Within DFT-PBE, the Ag$_2$S(010) surface [Cmcm] (14.8 Å thick layer) is found to have an E$_{surf}$ of 0.1 J/m2.

Within DFT-PBE, the (110) surface of WMn2Sn [Fm-3m] (4.3 Å film) (remark: doubtful) is found to have an E$_{surf}$ of 1.7 J/m2.

A neutral Al monovacancy (6-fold site) in YAl$_3$O$_6$ [C2/m] (30-atom supercell) was studied in DFT-PBEsol, where its calculated widest band gap in the vicinity of the Fermi level equals 4.480 eV and its calculated ε(lowest unoccupied) − ε(highest occupied) equals 0.000 eV.

Within DFT-HSE06, Na$_4$Cl$_3$Br [Immm] ((100) biaxial strain, ε$_∥$ = -0.75%) is found to have a calculated widest band gap in the vicinity of the Fermi level of 6.072 eV and a calculated ε(lowest unoccupied) − ε(highest occupied) of 6.072 eV.